LDA gives CsCr2O6 in Fd-3m (on the lattice of CsMo2O6) a magnetic moment per atom of 0.09 μB/atom.
PBE gives K4Ni7In2 in R-3m, No. 166 a magnetic moment per atom of 0.00 μB/atom.